{"formula": "W4Ru3Co", "sg": "I4/mmm", "case": "on the lattice of Ta4Ru3Co", "xc": "r²SCAN", "D(E) averaged from about 0.2 eV below to about 0.2 eV above EF [states/eV per atom]": 0.915, "spin polarization near the Fermi level [%]": -14.09, "largest local magnetic moment (spin contribution) [μB]": 1.837}
{"formula": "ZrAl4GeS10", "sg": "Amm2", "case": "ε_biax = +0.5% in the (100) plane", "xc": "TASK", "remark": "doubtful", "electron effective mass m* [m_e]": 1.24}
{"formula": "TcRb2CsO4", "sg": "I-4", "xc": "LDA", "remark": "doubtful: it relaxed to a cell whose proportions differ from the given one's by over 8%", "volume [Å^3/atom]": 20}
{"formula": "PtTbC2", "sg": "Amm2", "case": "ε_[100] = +1%, uniaxial", "xc": "PET-OMat-S (machine-learned potential)", "elastic strain energy [meV per atom]": 0.681, "uniaxial stress (tension positive) [GPa]": 1.535}
{"formula": "HfFeCu4", "sg": "F-43m", "xc": "mBEEF", "D(E) averaged from about 0.2 eV below to about 0.2 eV above EF [states/eV per atom]": 1.418, "spin polarization near the Fermi level [%]": -66.64, "largest local magnetic moment (spin contribution) [μB]": 3.038}
{"formula": "GaCr4Te4Se4", "sg": "F-43m", "xc": "PBEsol", "formation enthalpy [eV/atom]": -0.3}
{"formula": "TaW2TiC4", "sg": "C2/m", "xc": "MACE-MPA-0 (machine-learned potential)", "bulk elastic modulus [GPa]": 303}
{"formula": "Ru2IrCo3Ni2", "sg": "Pmmm", "xc": "PBEsol", "cell length a [Å]": 3.575, "b [Å]": 3.604, "lattice parameter c [Å]": 7.214, "ρ_calc [g/cc]": 12.30, "average nearest-neighbour interatomic distance [Å]": 2.512, "shortest Ni–neighbor distance in the first coordination shell [Å]": 2.496}
{"formula": "Al4Cu2Ag", "sg": "R-3m", "case": "under 8 GPa pressure", "xc": "PET-OMAD-S (machine-learned potential)", "volume [Å^3/atom]": 14}
{"formula": "NiMn3Hf2", "sg": "R-3m", "xc": "PBEsol+DMFT", "computed bandgap [eV]": 0.0}
{"formula": "WCa2SeO8", "sg": "P2/c", "xc": "HSE06+BSE", "ground-state direct-exciton binding energy [eV]": 1.490, "lowest dipole-allowed exciton energy [eV]": 4.894, "n_BSE(589 nm)": 1.939}
{"formula": "Ga2Ni2Sr", "sg": "I4/mmm", "xc": "SevenNet-0 (machine-learned potential)", "elastic stiffness coefficient c44 [GPa]": 8.09, "Poisson's ratio (Voigt–Reuss–Hill average)": 0.397, "isotropic aggregate VP [km s⁻¹]": 3.363, "S-wave velocity of the polycrystalline material [km s⁻¹]": 1.390, "θD^el [K]": 176.1}
{"formula": "Ca2SOCl2", "sg": "C2", "xc": "r²SCAN+D3(BJ)", "formation enthalpy [eV/atom]": -2.4}
{"formula": "BiBa2Br", "sg": "R-3m", "xc": "evGW0@r²SCAN", "computed bandgap [eV]": 1.8}
{"formula": "HfBe2", "sg": "P6/mmm", "xc": "PBEsol", "lowest zone-center optical phonon frequency (negative if imaginary) [1/cm]": 369.6}
{"formula": "LaCuZnGe2", "sg": "I-4m2", "xc": "optB88-vdW", "D(E) averaged from about 0.2 eV below to about 0.2 eV above EF [states/eV per atom]": 0.453}